{"formula": "tetragonal MnPt8", "sg": "I4/mmm", "case": "strained +6.75% in shear between [100] and [001]", "xc": "HISS", "N(E) within ~0.2 eV of EF [states/eV per atom]": 0.427, "spin polarization near the Fermi level [%]": -11.41, "largest on-site spin moment [μ_B]": 4.380}